Simulation summary

At the r2SCAN on HSE06 geometries level, Taᵢ in 4H-carborundum [P6₃mc] (4H polytype, charge +2, spin 1/2, about Cs symmetry, nucleus: C with 4 Si at 1.88 to 1.89 Å, 4.61 Å from the atom with the most spin, mean of 2 alike) shows a spin density integrated over the atom's Voronoi cell of 0.008 electrons.
At the r2SCAN on HSE06 geometries level, the Nb_{Hf}–Ba_{Hf} pair in monoclinic hafnium(IV) oxide [P2₁/c] (charge 0, spin 1/2, about C1 symmetry, nucleus: Nb with 7 O at 1.82 to 2.28 Å, part of the defect, 4.68 Å from the atom with the most spin) (remark: this charge is never the stable one) shows a spin density integrated over the atom's Voronoi cell of 0.000 electrons.